DFT results

HSE06 (partly with r²SCAN force constants) + T-matrix and Boltzmann transport gives a Mg dopant on a B site in cubic boron phosphide (-1 charge state, excluding phonon scattering by free carriers) (remark: the same calculation in r2SCAN missed its lab check on dopants that give free carriers) a 300 K lattice thermal conductivity at a defect density of 1E17 cm-3 of 531 W/m-K, a lattice thermal conductivity κ_L (300 K, 1e18 defects/cm³) of 500 W/m-K, a 300 K lattice thermal conductivity at a defect density of 1E19 cm-3 of 371 W/m-K, a lattice thermal conductivity κ_L (300 K, 1e20 defects/cm³) of 178 W/m-K and a lattice thermal conductivity (LTC) with 1 × 10^21 defects/cm^3 at T = 300 K of 63.9 W/m-K.